First-principles data

Ga₆CoLa (space group P4/mmm), Ge substituting for Ga (next to 2 Co and 3 Ga), 1 out of 24 by PET-OMAD-S (machine-learned potential) => substitution energy -0.02 eV
SnWTa₂S₈ (space group P1), Se substituting for S (site 4 of 8), 1 out of 16 by DFT-LDA (remark: doubtful: it includes the strain energy of another functional's geometry) => substitution energy 0.47 eV
GaRh₂Mn (space group P4/mmm), In substituting for Ga, 1 out of 8 by MACE-MPA-0 (machine-learned potential) => substitution energy 0.83 eV
ordered Mg₀.₅Cd₀.₅Se (space group P3m1), P substituting for Se (site 5 of 6), 1 out of 24 by GGA-PBEsol => substitution energy 2.99 eV